rev-vdW-DF2 run on Hf(NH3)CpCl2 adsorbed on Hf/N-terminated HfN(100) (remark: the program warned about an electronic state; some starts fell apart, so it may be short-lived) finished: longest Hf–Cl bond in the adsorbed species = 2.64 angstrom, d(Hf–N) in the adsorbate = 2.45 angstrom